DFT results

Q: What does rVV10 give for monoclinic Sn₂PtS₃Se₃ (Cm) (-1% equibiaxial strain in (001))?
A: The atomic volume is 23.5 A^3/atom.

Q: What does SevenNet-0 (machine-learned potential) give for Rb3CO3F (P63/m)?
A: The formation enthalpy is -1.98 eV per atom.